a-GaZnO (Ga:Zn = 1:1), Zn atom (bonded to 5 O at 1.97 to 2.22 Å), pristine structure from quench run 4 by HSE06 on r2SCAN geometries (remark: such values missed their lab check; a learned potential made the glass) => ⁶⁷Zn quadrupole coupling constant (C_Q) -14.3 MHz
a-InZnO (In:Zn = 1:5), Zn atom (bonded to 5 O at 2.00 to 2.10 Å), pristine structure from quench run 5 by HSE06 on r2SCAN geometries (remark: such values missed their lab check; a learned potential made the glass) => ⁶⁷Zn quadrupole coupling constant (C_Q) 7.0 MHz